Q: What does SevenNet-0+D3(BJ) (machine-learned potential) give for CdSc2O4 (Fd-3m) (constrained to the CdIn2O4 lattice)?
A: The bulk modulus K is 102 GPa.

Q: What does PBE+SOC give for TaW2Re (F-43m)?
A: The volume is 16.2 A^3/atom.

Q: What does r2SCAN give for Pb4Cr2O7 (Cmce)?
A: The largest on-site spin moment is 2.810 μ_B.

Task: estimate the MACE-MPA-0+D3(BJ) (machine-learned potential) result for HfNiGe (F-43m) (-1% isotropic strain within the (001) plane).
Answer: volume 16.1 A^3/atom

Q: What does PET-OMAD-S (machine-learned potential) give for CuAu-ordered Ga0.5Al0.5N (P-4m2)?
A: The G_Hill is 106.4 GPa, the Young's modulus (Voigt–Reuss–Hill average) is 268.5 GPa, the C11 is 360.5 GPa, the C12 is 58.75 GPa, the C13 is 145.6 GPa and the C33 is 269.2 GPa.

Q: What does MACE-MPA-0 (machine-learned potential) give for SrCuP (P63/mmc) (remark: without LO-TO splitting)?
A: The highest optical phonon frequency at Γ is 238 cm-1.

Task: estimate the PBE result for SmLaSb2Te2 (P4mm).
Answer: electronic DOS in a window of about ±0.2 eV centered on the Fermi energy 1.295 states/eV per atom, spin polarization around the Fermi energy 81.90 % and largest on-site spin moment 5.468 μ_B

Q: What does RPBE give for W2PtNi (Pmmm)?
A: The calculated E_gap is 0.00 eV.

Q: What does PET-MAD-S 1.6 (machine-learned potential) give for MoCrNi2 (P4/mmm) (-1.2% isotropic strain within the (001) plane)?
A: The elastic strain energy is 4.754 meV per atom and the direction-averaged in-plane stress σip (positive for tension) is -5.441 GPa.

Task: estimate the PBE+D3(BJ) result for MoReS4 (P-3m1) (at 4 GPa).
Answer: electronic DOS in a window of about ±0.4 eV centered on the Fermi energy 0.423 states/eV per atom

Task: estimate the PBE result for BaNi2GeSn (I4mm) (+3% uniaxial deformation along [110]).
Answer: electronic DOS in a window of about ±0.2 eV centered on the Fermi energy 0.662 states/eV per atom, elastic strain energy 1.602 meV per atom and stress along the uniaxial loading direction (positive for tension) 0.723 GPa

Q: What does PBEsol give for a freestanding sheet of GeCrTe3 (isotropic in-plane strain of +0.8%)?
A: The EA is 4.69 eV.

Q: What does LDA give for rutile NiF2 (P42/mnm) (+3% biaxial strain in the (001) plane, other dimensions held) (remark: doubtful)?
A: The lowest ω_opt(Γ) (< 0 if imaginary) is 151.7 cm-1.

Task: estimate the PBEsol result for GaAlAsSb (R3m) (+0.8% biaxial strain in the (0001) plane).
Answer: calculated E_gap 0.00 eV

Q: What does HSE06 give for NaAgCr2F8 (Immm)?
A: The largest on-site spin moment is 2.394 μ_B.

Task: estimate the LDA result for aluminium niobate (AlNbO4) (Cmmm) (+1% uniaxial deformation along [001]) (remark: without LO-TO splitting).
Answer: highest optical phonon frequency at Γ 837 cm-1